DFT results

[r2SCAN on HSE06 geometries] monoclinic hafnium(IV) oxide (No. 14), calcium–niobium defect pair (CaHf–NbHf), charge 0, spin 1/2, about C1 symmetry, nucleus: Hf with 7 O at 2.04 to 2.25 Å, 3.79 Å from the atom with the most spin (remark: this charge is never the stable one; the isotropic part lacks core polarization): isotropic component of the ¹⁷⁷Hf hyperfine tensor = -4.24 MHz, axial part (A∥ − A_iso)/2 of the ¹⁷⁷Hf hyperfine tensor = 0.04 MHz
[hybrid DFT (HSE06)] HfSiO4 (I41/amd), B on Si's site next to P on Si's site, charge +1, spin 1/2, about Cs symmetry, nucleus: Hf with 8 O at 2.07 to 2.34 Å, 3.91 Å from the atom with the most spin (remark: the isotropic part lacks core polarization): isotropic component of the ¹⁷⁷Hf hyperfine tensor = -2.81 MHz, axial part (A∥ − A_iso)/2 of the ¹⁷⁷Hf hyperfine tensor = 0.23 MHz
[hybrid DFT (HSE06)] ordered Hf0.5Zr0.5O2 (No. 7), tungsten–oxygen defect pair (W_Hf–O_i), polar orthorhombic phase, Hf and Zr in alternate (001) planes, charge -2, spin 1, about C1 symmetry, nucleus: Hf with 7 O at 2.04 to 2.25 Å, 3.59 Å from the atom with the most spin (remark: hardly checked against measurements for such a metal; the isotropic part lacks core polarization): isotropic component of the ¹⁷⁷Hf hyperfine tensor = 6.72 MHz, axial part (A∥ − A_iso)/2 of the ¹⁷⁷Hf hyperfine tensor = 0.38 MHz
[DD-PBE0 on HSE06 geometries] alpha-quartz silicon(IV) oxide (No. 154), hafnium–lithium defect pair (Hf_Si–Li_i), charge 0, spin 1/2, about C2 symmetry, nucleus: Hf with 4 O at 1.94 to 2.05 Å, part of the defect and with the most spin (remark: hardly checked against measurements for such a metal; this charge is never the stable one; the orbital term is left out, and may be large; the isotropic part lacks core polarization): isotropic component of the ¹⁷⁷Hf hyperfine tensor = 684 MHz, axial part (A∥ − A_iso)/2 of the ¹⁷⁷Hf hyperfine tensor = 9.39 MHz